Calculated properties

Task: estimate the r2SCAN result for an In atom (bonded to 4 O; to 5 O without the defect; 2.59 Å from the defect) at an O vacancy (charge 0; the missing O was bonded to 2 In and 2 Ga; nearest metals In at 1.6 Å, Ga at 2.0 Å, Ga at 2.4 Å, In at 2.6 Å and Zn at 2.9 Å) in InGaZnO4 in the amorphous state (remark: not checked against measurements; a learned potential made the glass; with the core hole its sign may differ).
Answer: ΔEB(In 1s, initial state) with respect to the pristine-film In average 0.13 eV and initial-state chemical shift of the In 1s XPS binding energy from the same atom's defect-free value 0.29 eV